Calculated properties

compound & space group & functional & compression modulus [GPa] \\
\hline
Ba2Fe2Zn2As3P & P4mm & r²SCAN & 59 \\